Calculations on Pb2ZnNpS5 in Cmc21 with r²SCAN yield a shortest Zn–S distance of 2.27 Å, a shortest Np–S distance of 2.69 Å and a shortest Pb–S distance of 2.88 Å.
With r²SCAN, we obtain for ScZnGa in P-6m2 a shortest Zn–Ga distance of 2.47 Å and a shortest Sc–Ga distance of 2.96 Å.
Calculations on Ti2FeCu in Fm-3m with r²SCAN yield a shortest Ti–Cu distance of 2.62 Å and a shortest Ti–Fe distance of 2.62 Å.
Calculations on C4H6N7NaO2 in P21/c with r2SCAN+rVV10 yield a shortest O–H distance of 0.98 Å, a shortest C–H distance of 1.08 Å, a closest N–N contact distance of 1.31 Å, a shortest C–N distance of 1.33 Å and a shortest Na–O distance of 2.32 Å.
With r²SCAN, we obtain for SrAl2Cm2O7 in I4/mmm a shortest Al–O distance of 1.86 Å, a shortest Cm–O bond length of 2.35 Å and a shortest Sr–O distance of 2.63 Å.
With r²SCAN, we obtain for Co6Ge5 in C2/m a closest Co–Co contact distance of 2.28 Å and a shortest Co–Ge distance of 2.33 Å.
Calculations on Hf3PtN in Cmcm with r²SCAN yield a shortest Hf–N distance of 2.27 Å and a shortest Hf–Pt distance of 2.75 Å.
With r²SCAN, we obtain for Li4Pt2AlGe in P-4m2 a shortest Li–Ge distance of 2.58 Å, a closest Li–Li contact distance of 2.58 Å, a shortest Li–Pt distance of 2.60 Å and a shortest Pt–Al distance of 2.60 Å.
With r2SCAN+rVV10, we obtain for Rb2K3S3 in I4/m a closest S–S contact distance of 2.13 Å, a closest K–K contact distance of 2.98 Å, a shortest K–S distance of 3.09 Å and a shortest Rb–K distance of 3.37 Å.
Calculations on RbUO3F in P21/m with r²SCAN yield a shortest U–O distance of 1.84 Å, a shortest U–F distance of 2.44 Å and a shortest Rb–O distance of 2.84 Å.
Calculations on Zr5Ti in P-62m with r²SCAN yield a closest Zr–Zr contact distance of 3.06 Å and a shortest Zr–Ti distance of 3.08 Å.
With r²SCAN, we obtain for La2GaSi in Amm2 a shortest Ga–Si distance of 2.57 Å, a shortest La–Ga distance of 3.20 Å and a shortest La–Si distance of 3.20 Å.
Calculations on C10H14B2Cl4MnN2O4 in P-1 with r2SCAN+rVV10 yield a shortest Mn–Cl distance of 2.48 Å.
Calculations on ScNiP in P21/m with r²SCAN yield a shortest Ni–P distance of 2.32 Å and a shortest Sc–P distance of 2.57 Å.
With r²SCAN, we obtain for YScGa6 in P-6m2 a closest Ga–Ga contact distance of 2.68 Å, a shortest Sc–Ga distance of 2.95 Å and a shortest Y–Ga distance of 3.00 Å.
Calculations on BaEuHgTe3 in Cmcm with r2SCAN+rVV10 yield a shortest Hg–Te distance of 2.82 Å, a shortest Eu–Te distance of 3.24 Å and a shortest Ba–Te distance of 3.49 Å.